Crystal	Space group	Case	Theory	Lowest zone-centre optic mode frequency (negative when imaginary) [cm-1]
Nb2CrMn	Fm-3m	+2% [001] uniaxial strain	r²SCAN	218.7